Calculated properties

Compound  System  Theory  Remark  Energy relative to the bulk rutile (P42/mnm) phase without strain [meV per cation]  Energy of the equally strained crystal that it was cut from relative to the bulk rutile (P42/mnm) phase without strain [meV per cation]
free-standing (001)-cut slab of Pbca TiO2 (brookite) containing 6 layers of metal atoms  indices based on a 9.2 × 5.4 × 5.1 Å unit cell, +2% in-plane biaxial strain, no adsorbates  r2SCAN+rVV10  not checked against measurements; these methods wrongly put other TiO2 phases below rutile  359.2  8.8